DFT results

Q: What does PBEsol+D3 give for Al1 B1 N2 in P-4m2 (+2% biaxial strain in the (100) plane)?
A: The E_strain is 13.14 meV/atom and the direction-averaged in-plane stress σip (positive for tension) is 12.71 GPa.

Q: What does PET-MAD-S 1.6 (machine-learned potential) give for Cd1 Pb5 Te6 in C2/m (+1% uniaxial strain along [100])?
A: The E_strain is 0.400 meV/atom and the σ_uniaxial (tensile > 0) is 0.379 GPa.

Q: What does DFT (PBEsol) give for C1 N2 Nb6 in P-3m1 (-2% biaxial strain in the (0001) plane)?
A: The E_strain is 16.17 meV/atom and the direction-averaged in-plane stress σip (positive for tension) is -9.129 GPa.

Q: What does DFT (PBEsol) give for Bi2 Mg1 O6 Ti1 in R-3 (+1.5% biaxial strain in the (0001) plane)?
A: The E_strain is 4.064 meV/atom and the direction-averaged in-plane stress σip (positive for tension) is 3.866 GPa.

Q: What does PBE+D3(BJ) give for Mo3 Re1 S8 in Pmm2 (-4.5% biaxial strain in the (010) plane)?
A: The E_strain is 58.18 meV/atom and the direction-averaged in-plane stress σip (positive for tension) is -12.84 GPa.

Task: estimate the SevenNet-l3i5+D3(BJ) (machine-learned potential) result for As2 Ca1 Ga1 Li1 in P3m1 (-3.6% biaxial strain in the (0001) plane, other dimensions held).
Answer: E_strain 21.68 meV/atom and direction-averaged in-plane stress σip (positive for tension) -5.244 GPa

Task: estimate the MACE-MPA-0 (machine-learned potential) result for K3 Na1 O6 Te2 in P-3 (-2.4% biaxial strain in the (0001) plane).
Answer: E_strain 5.660 meV/atom and direction-averaged in-plane stress σip (positive for tension) -2.053 GPa

Task: estimate the PET-MAD-S 1.6 (machine-learned potential) result for ScIn3N4 in P3m1 (+1.6% biaxial strain in the (0001) plane).
Answer: E_strain 5.207 meV/atom and direction-averaged in-plane stress σip (positive for tension) 3.366 GPa

Task: estimate the PET-OMat-S (machine-learned potential) result for Ni1 Pt2 Si4 Ti1 in Pm (+0.8% biaxial strain in the (010) plane).
Answer: E_strain 0.681 meV/atom and direction-averaged in-plane stress σip (positive for tension) 0.902 GPa

Task: estimate the PET-OMAD-S (machine-learned potential) result for MnP-type NiSi in Pnma (-1% biaxial strain in the (001) plane).
Answer: E_strain 2.093 meV/atom and direction-averaged in-plane stress σip (positive for tension) -2.852 GPa

Q: What does DFT-LDA give for Ge1 S3 Se1 Sn1 in P1 (+3% biaxial strain in the (001) plane, other dimensions held)?
A: The E_strain is 5.423 meV/atom and the direction-averaged in-plane stress σip (positive for tension) is 1.076 GPa.

Q: What does DFT (PBEsol) give for HfTiGe2 in Cmmm (+2.25% biaxial strain in the (100) plane, other dimensions held) (remark: doubtful)?
A: The E_strain is 13.01 meV/atom.

Q: What does MACE-MPA-0 (machine-learned potential) give for Cu1 Ni2 O4 in Fd-3m (+1.6% biaxial strain in the (001) plane)?
A: The E_strain is 1.607 meV/atom and the direction-averaged in-plane stress σip (positive for tension) is 1.526 GPa.

Task: estimate the MACE-MPA-0 (machine-learned potential) result for Ba1 O6 Pb1 Zr2 in Pmm2 (+3% uniaxial strain along [001], other dimensions held).
Answer: E_strain 6.918 meV/atom and σ_uniaxial (tensile > 0) 4.210 GPa

Q: What does PET-MAD-S 1.6 (machine-learned potential) give for Ir1 Rh2 in P-3m1 (-0.8% biaxial strain in the (0001) plane)?
A: The E_strain is 3.333 meV/atom and the direction-averaged in-plane stress σip (positive for tension) is -4.899 GPa.

Task: estimate the PET-OMat-S (machine-learned potential) result for orthorhombic LaScO3 (+3% uniaxial strain along [001], other dimensions held).
Answer: E_strain 10.05 meV/atom and σ_uniaxial (tensile > 0) 7.794 GPa

Task: estimate the MACE-MPA-0 (machine-learned potential) result for Ga1 Mn3 N1 in Pm-3m (+1% biaxial strain in the (001) plane).
Answer: E_strain 1.686 meV/atom and direction-averaged in-plane stress σip (positive for tension) 2.413 GPa

Task: estimate the rev-vdW-DF2 result for Ge2 Sc2 Te5 in P-3m1 (-1.6% biaxial strain in the (10-10) plane).
Answer: E_strain 3.696 meV/atom and direction-averaged in-plane stress σip (positive for tension) -1.303 GPa

Q: What does PBEsol+D3 give for zinc-blende CdTe (+0.75% biaxial strain in the (001) plane)?
A: The E_strain is 0.388 meV/atom and the direction-averaged in-plane stress σip (positive for tension) is 0.295 GPa.

Task: estimate the GFN1-xTB (tight binding) result for N6 Sn1 Ti5 in C2/m (+3% biaxial strain in the (001) plane).
Answer: E_strain 16.97 meV/atom and direction-averaged in-plane stress σip (positive for tension) 8.451 GPa

Task: estimate the PET-MAD-S 1.6+D3(BJ) (machine-learned potential) result for C1 O2 in C2 (-3% biaxial strain in the (001) plane).
Answer: E_strain 15.63 meV/atom and direction-averaged in-plane stress σip (positive for tension) -9.544 GPa

Q: What does DFT-LDA give for As1 Ga2 N1 in P-4m2 (+2.25% shear strain between [100] and [001])?
A: The E_strain is 1.793 meV/atom and the τ is 1.569 GPa.

Q: What does r2SCAN meta-GGA give for gamma-Si3N4 (-1.6% biaxial strain in the (110) plane)?
A: The E_strain is 11.65 meV/atom and the direction-averaged in-plane stress σip (positive for tension) is -13.87 GPa.

Q: What does GFN1-xTB (tight binding) give for As3 Ga4 P1 in Pc (+3% biaxial strain in the (010) plane)?
A: The E_strain is 15.11 meV/atom and the direction-averaged in-plane stress σip (positive for tension) is 3.312 GPa.

Task: estimate the DFT (PBE) result for ScIn3O6 in P-3m1 (-1.6% uniaxial strain along [11-20]).
Answer: E_strain 1.373 meV/atom and σ_uniaxial (tensile > 0) -1.929 GPa

Q: What does bond-order (force field) give for Cd1 Te2 Zn1 in R3m (+1% biaxial strain in the (0001) plane)?
A: The E_strain is 1.756 meV/atom and the direction-averaged in-plane stress σip (positive for tension) is 0.875 GPa.

Q: What does PET-MAD-S 1.6 (machine-learned potential) give for BaCaF4 in R-3m (+1% biaxial strain in the (0001) plane)?
A: The E_strain is 1.153 meV/atom and the direction-averaged in-plane stress σip (positive for tension) is 1.101 GPa.

Q: What does PET-OMat-S+D3(BJ) (machine-learned potential) give for Bi1 O6 Sc1 Sn2 in Imm2 (-1.5% biaxial strain in the (001) plane)?
A: The E_strain is 4.440 meV/atom and the direction-averaged in-plane stress σip (positive for tension) is -3.151 GPa.

Task: estimate the r2SCAN meta-GGA result for Nb1 O6 Pb2 Sc1 in Pmm2 (+0.8% uniaxial strain along [010]).
Answer: E_strain 0.421 meV/atom and σ_uniaxial (tensile > 0) 1.357 GPa

Q: What does rev-vdW-DF2 give for Hf1 O8 Zr3 in P-4m2 (+1.6% biaxial strain in the (001) plane)?
A: The E_strain is 9.230 meV/atom and the direction-averaged in-plane stress σip (positive for tension) is 8.548 GPa.

Q: What does PET-OMAD-S (machine-learned potential) give for Hf3 O8 Zr1 in Amm2 (+1.5% biaxial strain in the (010) plane, other dimensions held)?
A: The E_strain is 5.845 meV/atom and the direction-averaged in-plane stress σip (positive for tension) is 5.520 GPa.

Task: estimate the CHGNet 0.3.0 (machine-learned potential) result for B2 CoAl in Pm-3m (+0.5% biaxial strain in the (001) plane).
Answer: E_strain 0.371 meV/atom and direction-averaged in-plane stress σip (positive for tension) 1.037 GPa